DFT results

Compound; Symmetry; Theory; Excess enthalpy over a mechanical mixture of C2 Ti2GeSi3 and C2 Ta2GeSi3 [meV per atom]
TiTa3Ge2Si6; C2; PBE; -6.288